Calculated properties

- InAu2Ni (space group P4/mmm), neutral nickel vacancy (VNi), 32 atoms per supercell, pure elements as reference: HSE06 (remark: doubtful: it includes the strain energy of another functional's geometry) formation energy 0.10 eV
- LaTeO4F (space group C2/m), neutral tellurium vacancy (VTe), 28-atom supercell: r2SCAN net spin moment of the cell 2 μB, largest spin moment on one atom 0.680 μB